DFT results

* rhombohedral zinc tin antimonide (ZnSnSb2) in R3m, rhombohedral, temperature: 300, doping: 20: scattering in proportion to the density of states in r2SCAN with spin-orbit coupling Seebeck coefficient with 10²⁰ electrons per cm³ at 300 K, with scattering in proportion to the density of states -28 μV/K, Seebeck coefficient with 10²⁰ holes per cm³ at 300 K, with scattering in proportion to the density of states -15 μV/K